Calculated properties

[DFT-LDA] cobalt phosphosulfide in #14, (001) slab, 13.3 Å thick layer (remark: doubtful: it includes the strain energy of another functional's geometry): specific surface energy = 1.31 J/m^2
[DFT-LDA] Ag2KO4V in #121, (100) slab, 8.7 Å thick layer: ionization potential = 5.72 eV
[DFT (PBEsol)] Cu4Zn2SnGeSeS3Te4 in Cm: volume per atom = 23.3 Å³/atom
[HSE06 hybrid DFT] FrGaSSe in P-1, (100) surface, 16.6 Å film: E_vac − E_CBM = 2.43 eV
[r2SCAN meta-GGA] Mg5Pt2 in #15: calculated bandgap = 0.00 eV
[r²SCAN+rVV10] FeSi in Pm-3m, (110) surface, 5.8 Å film (remark: doubtful: it includes the strain energy of another functional's geometry): specific surface energy = 2.34 J/m^2
[r2SCAN meta-GGA] Bi3O7Ta in #20, Mo incorporated on the Ta sublattice (MoTa), 1 out of 4: substitution energy = 3.88 eV
[PET-MAD-S 1.6 (machine-learned potential)] YScGa in P4/nmm: lowest optical phonon frequency at Γ (imaginary shown as negative) = 106.3 1/cm
[r²SCAN+rVV10] Hg2Mg3Se5 in #119, (100) slab, 8.5 Å thick layer: E_vac − E_CBM = 4.31 eV
[rev-vdW-DF2] MoSeTe in #186: formation energy from the elements = -0.45 eV/atom
[GAM] B4Fe3 in #71, (010) slab, 5.9 Å thick layer: calculated bandgap = 0.00 eV
[DFT (PBEsol)] GeMnSc in #189, (10-10) slab, 16.9 Å thick layer: electron work function = 3.50 eV